DFT results

The (103) surface of RuCuAl2 (space group P4/mmm) was studied in r2SCAN meta-GGA, where its work function equals 4.54 eV.

CaTa26C27 (space group Fm-3m) was studied in r2SCAN meta-GGA, where its volume equals 11.2 Å³ per atom.

Within r2SCAN meta-GGA, the CoNiSi4(201) surface (space group No. 123) (spin-restricted) is found to have a surface energy of 1.71 J/m².

Within r2SCAN meta-GGA, Ti2MoFe (space group Fm-3m) is found to have a calculated band gap of 0.00 eV.

Bi2Sb2Te3 (space group No. 166) was studied in r²SCAN+D4, where its shear modulus equals 20 GPa and its Young's modulus equals 50 GPa.

Within HSE06 hybrid DFT, Li4(BH4)(NH2)3 (space group I213) is found to have an energy of formation of -0.48 eV per atom.

Within r2SCAN meta-GGA, VRh3 (space group Pm-3m) is found to have an energy of formation of -0.41 eV per atom.

BaPdSe (space group No. 198) was studied in HSE06 hybrid DFT, where its calculated least direct gap equals 1.66 eV and its calculated band gap with spin-orbit coupling equals 1.14 eV.

Within r2SCAN meta-GGA, Ho2InGe2 (space group P4/mbm) (remark: 4f moments left out) is found to have a net moment of 0.00 μB per atom.

Within r²SCAN+U, CuNb2O6 (space group No. 23) is found to have a largest atomic moment of 0.70 μB, a magnetisation of 0.00 T and a lead of parallel spins over the best other order of -4 meV per magnetic atom.

Within r2SCAN meta-GGA, MgAuGa (space group No. 216) is found to have a shear modulus of 22 GPa and a Young's modulus of 60 GPa.

Within HSE06 hybrid DFT, HgBeTe2 (space group No. 122) is found to have a calculated least direct gap of 1.90 eV and a calculated band gap with spin-orbit coupling of 1.59 eV.

Within r2SCAN meta-GGA, Na2Nb4O5Cl2 (space group No. 139) is found to have a density of 4.78 g/cm³, an energy above competing phases of 29 meV/atom, a cohesive energy of 5.73 eV/atom and a states at Fermi level of 0.15 per eV per atom.

Within r2SCAN meta-GGA, the NaYPt6Ag2B2(0001) surface (space group No. 191) (slab: large) is found to have an adsorption energy of H by r2SCAN of -0.39 eV, an adsorption energy of S by r2SCAN of -1.29 eV and an adsorption energy of H less that of S by r2SCAN of 0.90 eV.

orthorhombic perovskite LaInO3 was studied in HSEsol, where its net moment equals 0.00 μB per atom.

Within r2SCAN meta-GGA, the (10-11) surface of Ir2CuB (space group P63/mmc) is found to have a work function of 5.23 eV.